First-principles data

Task: estimate the r2SCAN+rVV10 result for initially bare wurtzite ZnO(10-10), after adsorbing 6.0 HBr per nm² (1.34 nm² cell) (remark: a rebuilt layer, which a real surface needn't reach; from a provisional projection).
Answer: mean ICOHP per H–O bond, added H with 1 O neighbours -9.07 eV and mean ICOBI per H–O bond, added H with 1 O neighbors 0.73

Q: What does RPBE on rescaled r2SCAN geometries give for a free-standing [100] NW (diameter 0.42 nm) of CoSi2 (space group Fm-3m, no. 225) (wire stoichiometry Co2Si4, 6 atoms in the 1D unit cell) (remark: not checked against measurements)?
A: The energy per atom relative to the bulk crystal at 0 K is 1.412 eV atom⁻¹ and the energy relative to bulk, normalised to the nominal surface area (T = 0 K) is 1.87 J/m^2.

Q: What does DFT (r2SCAN) give for Ru migration by the interstitial mechanism in V2AlC (space group P63/mmc)?
A: The magnetic moment of the ruthenium atom in the minimum-energy configuration is 0.0 Bohr magnetons, the relaxation volume in the lowest-energy state is 16.4 Å^3, the closest Ru-Al contact in the lowest-energy structure is 2.22 Å and the closest Ru-V contact in the lowest-energy structure is 2.46 Å.

Q: What does LAK on r2SCAN geometries give for an In atom (neighbours O at 2.04, 2.07, 2.10 and 2.31 Å; H at 1.89 Å; nearest metal In at 3.19 Å; 1.89 Å from the defect) at an O vacancy holding two H (charge 0; as two H on metals; the missing O was bonded to 2 In, 1 Ga and 1 Zn; nearest metals Ga at 2.2 Å, Zn at 2.2 Å, In at 2.2 Å, In at 2.3 Å and In at 3.6 Å) in amorphous phase of In-Ga-Zn-O with 10:1:1 cation stoichiometry (remark: such values missed their lab check, which had only other elements; a learned potential made the glass)?
A: The quadrupole coupling constant C_Q of ¹¹⁵In is 209 MHz and the quadrupolar asymmetry is 0.68.

Q: What does optB86b-vdW on r2SCAN geometries give for interstitial ruthenium diffusion in Zr (space group P63/mmc, no. 194) (remark: the same calculation in r2SCAN missed its lab check)?
A: The energy of the highest transition state relative to the substitutional impurity is 0.95 eV.

Q: What does DFT-PBEsol give for a single Cu atom adsorbed on Ir(110) (remark: the same calculation in r2SCAN+rVV10 missed its lab check on metal adatoms)?
A: The adsorption energy relative to the free atom (negative = bound) is -4.406 eV.

Task: estimate the PBEsol ΔSCF on r2SCAN+rVV10 geometries result for a Cl atom (bonded to Ti) of intact adsorbed TiCl4 on bare alpha-Al2O3 (0001) (areal coverage of 0.73 per square nanometer) (remark: not checked against measurements; partly dissociated, with a bond stretched by over 18%).
Answer: ΔBE(Cl 2p3/2) vs. Cl bonded to Ti in TiCl4(g) -2.62 eV

Task: estimate the ωB97M-V//ωB97X-D3(BJ) result for rearranged MoH2Cl2⁺ → MoH2Cl + Cl⁺ (gas phase) (remark: not checked against measurements; a ground state's spin is unsure).
Answer: fragmentation energy at 0 K 8.21 eV

Q: What does DFT (r2SCAN) give for an O atom (bonded to 1 Ga and 2 Zn; 3.41 Å from the defect) at an O vacancy holding one H (charge -1; as H on metal; the missing O was bonded to 2 In and 2 Zn; nearest metals Zn at 1.6 Å, In at 1.9 Å, Zn at 2.3 Å, In at 2.8 Å and Zn at 3.5 Å) in amorphous In-Ga-Zn oxide (In:Ga:Zn = 1:1:2) (remark: such values missed their lab check; a learned potential made the glass; metals trap two of the electrons, and in HSE06 such forms are almost never as stable as charge +1; the sign means little, as η is near 1)?
A: The ¹⁷O NMR quadrupolar coupling parameter C_Q is -4.21 MHz and the quadrupolar asymmetry is 0.95.

Task: estimate the PBE0-D3(BJ) result for gaseous Mo(CH2CHCH2)4.
Answer: magnitude of the electric dipole moment, μ 0.00 D, E_HOMO -5.71 eV, theoretical E_LUMO − E_HOMO 5.50 eV, zero-point energy, E_ZPE 758.0 kJ mol⁻¹ and standard entropy S° at 298 K 459 J/(mol K)

Task: estimate the PBEsol (partly with r2SCAN force constants) + T-matrix and Boltzmann transport result for the point defect Sc_{Mg} in B1 MgO (charge +1, defect conc. 1E20 cm-3, w/o free-carrier scattering) (remark: the same calculation in r2SCAN missed its lab check on dopants that give free carriers; the defect's scattering is probably a little low).
Answer: κ_L (300 K, defect IFC perturbation only) 50.3 W/mK

Q: What does rev-vdW-DF2 give for adsorbed CHNH on Al-terminated Al3Ti(110) (remark: this method missed its lab check)?
A: The formation energy relative to CH4(g), NH3(g) and H2(g) is 1.23 eV.

Q: What does r2SCAN-D4//ωB97X-D3(BJ) give for the gas-phase ion-pair formation e⁻ + i-C3F7I → CF3CFICF2⁺ + F⁻ + e⁻ (parent molecule: heptafluoro-2-iodopropane) (remark: not checked against measurements)?
A: The minimum energy thermochemically required for the reaction at 0 K is 10.00 eV.

Task: estimate the B2GP-PLYP-D3(BJ)//ωB97X-D3(BJ) result for gaseous RhCl (name: rhodium monochloride) (remark: not checked against measurements).
Answer: vertical ionization energy 9.08 eV, adiabatic IE 9.05 eV, electron affinity at the fixed neutral geometry 1.32 eV, electron affinity E(optimized neutral) − E(optimized anion) 1.41 eV and anion vertical detachment energy 1.42 eV

Q: What does PBE0-D3(BJ)//ωB97X-D3(BJ) give for the gas-phase dissociative ionization e⁻ + Mn(MeCp)(CO)3 → Mn(MeCp)(CO)2⁺ + CO + 2 e⁻ (remark: the double hybrid and the other functionals disagree)?
A: The minimum energy thermochemically required for the reaction at 0 K is 8.66 eV.

Q: What does rev-vdW-DF2//r2SCAN+rVV10 give for the reaction Ru(EtCp)2 → Ru(EtCp)* + EtCp* (Ru(EtCp)2 = bis(ethylcyclopentadienyl)ruthenium) at a full inhibitor layer of bis(dimethylamino)dimethylsilane (bound by SiMe2(NMe2)2 → SiC6H17N2* + ½ H2; 0.7 per nm²) on Co(0001) (clean surface) (supercell area of 1.47 nm²) (remark: not checked against measurements; from a constrained structure, not a true saddle; the inhibitors move aside, over an unknown barrier)?
A: The apparent activation energy relative to the separated reactants is -0.48 eV and the E_TS(inhibited) − E_TS(uninhibited), each at its best site is -0.09 eV.

Q: What does r2SCAN+rVV10 give for an isolated slab with 12 metal-atom layers built from bulk ferroelectric Pca21 HfO2 in the (011) orientation (polarization along the c axis, (1×2) surface cell, 1 O²⁻ added to the positive side and 1 removed from the negative side per 74 Å²) (remark: not checked against measurements)?
A: The average cation Bader charge in cation layer 1 (counted from the positive polar surface) is 2.58 e, the average cation Bader charge in cation layer 2 (counted from the positive polar surface) is 2.65 e, the average cation Bader charge in cation layer 3 (counted from the positive polar surface) is 2.66 e, the average cation Bader charge in cation layer 4 (counted from the positive polar surface) is 2.66 e, the average cation Bader charge in cation layer 5 (counted from the positive polar surface) is 2.66 e and the average cation Bader charge in cation layer 6 (counted from the positive polar surface) is 2.66 e.

Q: What does hybrid DFT (HSE06) give for Li on Al's site next to a vacancy of N in wurtzite AlN (space group P63mc) (in its lowest form at each charge) (remark: not checked against measurements)?
A: The (+/0) donor level above the valence band is 1.88 eV, the pressure derivative of the (+1/0) level position above the valence-band maximum is -25 meV/GPa and the pressure coefficient of the energy separation from the (+1/0) level up to the CBM is 69 meV/GPa.

Task: estimate the hybrid DFT (HSE06) result for interstitial hydrogen in low-density amorphous InGaZnO4 (5.53 g/cm³) (5-site average, hydroxyl O surrounded by 2 In and 1 Zn) (remark: a learned potential made the glass; not checked against measurements).
Answer: lowest one-hop O–O proton transfer barrier, q = +1 0.83 eV

Task: estimate the RPBE + defect scattering theory result for the point defect Sn_{Al} in RuAl (space group Pm-3m, no. 221) (remark: not checked against measurements).
Answer: residual resistivity per atomic percent in the dilute limit 0.246 μΩ cm per at.%

Task: estimate the r2SCAN+rVV10 result for the reaction N-H* + Si(nPr)(OMe)3 → N-Si(nPr)(OMe)2* + MeOH (first ligand exchange) on β-Si3N4(0001) substrate with reactive-site densities of 6.0 NH2/nm² and 6.0 NH/nm² (surface supercell of 1.50 nm²) (remark: this method missed its lab check on barriers; a higher saddle may lie on the way).
Answer: activation energy from the adsorbed state 1.12 eV, TS energy vs. separated reactants 0.36 eV, reverse activation energy from the adsorbed products 0.89 eV and energetic span of the reaction path, desorption included (largest rise from any state to a later one) 1.12 eV

Q: What does r2SCAN+rVV10 give for the reaction SnCl4 → SnCl3* + Cl* on clean p(2×2)-reconstructed Ge(100) surface with asymmetric dimers (supercell area of 1.28 nm²) (remark: not checked against measurements)?
A: The ΔE, separated reactants → adsorbed products is -2.57 eV.

Q: What does LAK on r2SCAN geometries give for the F-43m InP host with silicon incorporated at 3.12% of the phosphorus lattice positions (6.1×10²⁰ cm⁻³) (ordered neutral dopants, r2SCAN+rVV10 lattice parameters of the pristine host, spin-orbit coupling neglected) (remark: not checked against measurements)?
A: The v_doped/v_undoped (band velocity at the Fermi surface, supercell folding corrected) is 0.99, the unfolded-band spectral weight at k_F is 74 %, the fraction of the band's weight on silicon at the Fermi surface is 8.6 % and the projection of the pristine host band onto the atom the dopant replaces, at the Fermi surface is 2.3 %.

Q: What does DD-RSH-CAM give for the point defect W_{Zr} in ordered Hf0.5Zr0.5O2 (space group P-1, no. 2) (atomically ordered alloy) (remark: spin-orbit coupling matters here, and is left out; less sure for a partly filled d or f shell)?
A: The (2+/+) double donor level above the valence band is 3.38 eV, the (2+/+) double donor level below the conduction band is 3.13 eV, the (+/0) donor level above the valence band is 4.01 eV and the (+/0) donor level below the conduction band is 2.50 eV.